{"compound": "Sc3MoRu2", "space_group": "P4/mmm", "method": "rMS-RPBEl", "density of states within about 0.2 eV of the Fermi level [states/eV per atom]": 0.938}